Computed values

## gaseous SnCl3(NMe2), name: trichloro(dimethylamido)tin
binary-encounter-Bethe (BEB) theory on G0W0 levels//ωB97X-D3(BJ) results
remark: this method missed its lab check
peak total electron-impact ionisation cross-section: 21.7 Å²